Simulation summary

Q: What does r2SCAN+rVV10 give for tricarbonyl(2,3-dimethylbutadiene)ruthenium adsorbed on Co(0001), with a full layer of H in fcc hollows (associative (non-dissociative) adsorption at 1.19 nm⁻²)?
A: The minimum nonbonded H(ads)···Co(surf) distance is 2.95 Å and the largest Δd(Ru-C) on adsorption is 0.011 Å.